Simulation summary

compound	space group	case	functional	result
Co3Pd	P-6m2	-	PBEsol+DMFT	max. long-lived d moment (PM state) 1.077 Bohr magnetons; maximum equal-time d-shell moment 1.710 Bohr magnetons; ratio of the quasiparticle effective mass to the band mass 2.646
hexagonal FeZn2Al6	P-62m, no. 189	biaxial ε_∥ = +0.5%, (0001) plane	PBEsol+DMFT	max. long-lived d moment (PM state) 0.168 Bohr magnetons; maximum equal-time d-shell moment 1.615 Bohr magnetons; ratio of the quasiparticle effective mass to the band mass 1.095
hexagonal TaMnGe	P-62m, no. 189	-	PBEsol+DMFT	max. long-lived d moment (PM state) 1.085 Bohr magnetons; maximum equal-time d-shell moment 2.227 Bohr magnetons; ratio of the quasiparticle effective mass to the band mass 2.392
tetragonal Ti3MnPd4	P4/mmm, no. 123	biaxial ε_∥ = -2.4%, (001) plane	PBEsol+DMFT	max. long-lived d moment (PM state) 0.199 Bohr magnetons; maximum equal-time d-shell moment 1.866 Bohr magnetons; ratio of the quasiparticle effective mass to the band mass 1.172
tetragonal CrFe5Al2	I4/mmm, no. 139	under uniaxial strain of -1.2% in the [001] direction	PBEsol+DMFT	max. long-lived d moment (PM state) 1.948 Bohr magnetons; maximum equal-time d-shell moment 2.400 Bohr magnetons
rhombohedral Nb2GaC (niobium gallium carbide)	R3m, no. 160	-	PBEsol+DMFT	max. long-lived d moment (PM state) 0.066 Bohr magnetons; maximum equal-time d-shell moment 1.693 Bohr magnetons; ratio of the quasiparticle effective mass to the band mass 1.079
tetragonal HfFe2In	P4/mmm, no. 123	-	PBEsol+DMFT	max. long-lived d moment (PM state) 0.658 Bohr magnetons; maximum equal-time d-shell moment 1.814 Bohr magnetons; ratio of the quasiparticle effective mass to the band mass 1.956
tetragonal ZrHf4Co	P4/mmm, no. 123	under uniaxial strain of -1.2% in the [001] direction	PBEsol+DMFT	max. long-lived d moment (PM state) 0.399 Bohr magnetons; maximum equal-time d-shell moment 1.470 Bohr magnetons; ratio of the quasiparticle effective mass to the band mass 1.175
trigonal KNiRhCl6	P-31m, no. 162	-	PBEsol+DMFT	max. long-lived d moment (PM state) 1.842 Bohr magnetons; maximum equal-time d-shell moment 1.882 Bohr magnetons
cubic Ni2CoSn	F-43m, no. 216	-	PBEsol+DMFT	max. long-lived d moment (PM state) 0.561 Bohr magnetons; maximum equal-time d-shell moment 1.452 Bohr magnetons; ratio of the quasiparticle effective mass to the band mass 1.879
LaRu2GeSi	I4mm	-	PBEsol+DMFT	max. long-lived d moment (PM state) 0.022 Bohr magnetons; maximum equal-time d-shell moment 1.449 Bohr magnetons; ratio of the quasiparticle effective mass to the band mass 1.083
tetragonal CaNiN (calcium nickel nitride)	P4/mmm, no. 123	uniaxially strained by +1.6% along [001], zero transverse strain	PBEsol+DMFT	max. long-lived d moment (PM state) 0.197 Bohr magnetons; maximum equal-time d-shell moment 1.029 Bohr magnetons; ratio of the quasiparticle effective mass to the band mass 1.571
orthorhombic CdSr2RhO5	Immm, no. 71	biaxial ε_∥ = -2.25%, (001) plane	PBEsol+DMFT	max. long-lived d moment (PM state) 0.225 Bohr magnetons; maximum equal-time d-shell moment 1.343 Bohr magnetons; ratio of the quasiparticle effective mass to the band mass 1.268
ZrTa2Fe3	P4/mmm	+2.4% biaxial strain in the (001) plane, other dimensions held	PBEsol+DMFT	max. long-lived d moment (PM state) 0.725 Bohr magnetons; maximum equal-time d-shell moment 1.834 Bohr magnetons; ratio of the quasiparticle effective mass to the band mass 1.984
orthorhombic Fe5Ni3	Cmmm, no. 65	-	PBEsol+DMFT	max. long-lived d moment (PM state) 2.070 Bohr magnetons; maximum equal-time d-shell moment 2.506 Bohr magnetons
bcc elemental chromium	-	-	PBEsol+DMFT	max. long-lived d moment (PM state) 0.117 Bohr magnetons; maximum equal-time d-shell moment 1.931 Bohr magnetons; ratio of the quasiparticle effective mass to the band mass 1.236
Ni3In2Te2	C2/m	-	PBEsol+DMFT	max. long-lived d moment (PM state) 0.052 Bohr magnetons; maximum equal-time d-shell moment 0.962 Bohr magnetons; ratio of the quasiparticle effective mass to the band mass 1.218
CrNi4Au3	I4/mmm	on the lattice of CrPt4Au3	PBEsol+DMFT	max. long-lived d moment (PM state) 4.397 Bohr magnetons; maximum equal-time d-shell moment 4.474 Bohr magnetons
cubic Mn4CoCu7Al4	P-43m, no. 215	-	PBEsol+DMFT	max. long-lived d moment (PM state) 3.241 Bohr magnetons; maximum equal-time d-shell moment 3.440 Bohr magnetons
monoclinic TiNb3SSe7	Pm, no. 6	-	PBEsol+DMFT	max. long-lived d moment (PM state) 0.316 Bohr magnetons; maximum equal-time d-shell moment 1.709 Bohr magnetons; ratio of the quasiparticle effective mass to the band mass 1.202
tetragonal Fe14CoNi	I4/mmm, no. 139	biaxial ε_∥ = -1%, (001) plane	PBEsol+DMFT	max. long-lived d moment (PM state) 1.815 Bohr magnetons; maximum equal-time d-shell moment 2.357 Bohr magnetons
trigonal NbPt4S6Se4	P3m1, no. 156	-	PBEsol+DMFT	max. long-lived d moment (PM state) 0.233 Bohr magnetons; maximum equal-time d-shell moment 1.704 Bohr magnetons; ratio of the quasiparticle effective mass to the band mass 1.162
trigonal Ta2MoSe4Te2	P3m1, no. 156	biaxial ε_∥ = +3%, (0001) plane	PBEsol+DMFT	max. long-lived d moment (PM state) 0.080 Bohr magnetons; maximum equal-time d-shell moment 1.794 Bohr magnetons; ratio of the quasiparticle effective mass to the band mass 1.020
trigonal W2VS4Te2	P3m1, no. 156	-	PBEsol+DMFT	max. long-lived d moment (PM state) 0.831 Bohr magnetons; maximum equal-time d-shell moment 2.062 Bohr magnetons; ratio of the quasiparticle effective mass to the band mass 1.666